{"formula": "Ca2BeP2", "sg": "I-42d", "xc": "HSE06", "theoretical minimum direct energy gap [eV]": 1.78, "ρ [g/cc]": 2.55}
{"formula": "U3SiN", "sg": "Pm-3m", "xc": "r²SCAN", "volume per atom [Å^3/atom]": 19.8}